Computed values

crystal; symmetry; case; functional; remark; ²⁹Si isotropic hyperfine coupling constant [MHz]; anisotropic HF interaction constant b for ²⁹Si (defined by A∥ = a + 2b) [MHz]
diamond cubic Si; Fd-3m; interstitial Ta, charge +2, spin 3/2, about Td symmetry, nucleus: Si with 4 Si at 2.35 to 2.44 Å and 1 Ta at 2.79 Å, 2.79 Å from the atom with the most spin, mean of 6 alike; r2SCAN on HSE06 geometries; "sensitive to the k-mesh; the isotropic part lacks core polarization"; -4.62; -4.74